DFT results

1. Y-Au-Bi compound Y<sub>6</sub>AuBi<sub>2</sub> in P-62m: r2SCAN+rVV10 zz component of the Au electric-field-gradient tensor in its principal axis system 13.9 ×10²¹ V/m², EFG asymmetry parameter η at the Au site 0.00, magnitude of C<sub>Q</sub>(Au) 184 MHz, Au NQR frequency ν<sub>NQR</sub> (highest line) 92.0 MHz
2. CaCrIrO6 in P-31c: r2SCAN+SOC Cr orbital moment for magnetization along [0.10 0 1] -0.047 Bohr magnetons, Ir orbital moment for magnetization along [0.10 0 1] -0.005 Bohr magnetons, O orbital moment for magnetization along [0.10 0 1] 0.012 Bohr magnetons, orbital magnetic moment of iridium with spins along [120] 0.034 Bohr magnetons